1. Pd(100)|MgO|NiO|MgO at +1.5% strain: VASP (PBE+U) electronic work function φ 3.32 eV, ordering energy ΔE 71.1 meV, film stress–thickness product -12.6 N/m, W_sep 0.715 J/m2